DFT results

formula & symmetry & system & theory & remark & result \\
\hline
AlPN2 & C2/m & free-standing 2D crystal, layer count 2 & rev-vdW-DF2 & - & mean nearest-neighbour distance 1.716 angstrom; vertical distance between the top and bottom atoms 10.15 angstrom; average interlayer distance d 6.631 angstrom \\
(010) Mn2Fe3 surface & Fmmm & 5.9 Å thick layer & DFT (PBEsol) & doubtful & mean nearest-neighbour distance 2.369 angstrom; film thickness measured between the outermost atomic centers 3.920 angstrom; smallest interatomic separation 2.328 angstrom \\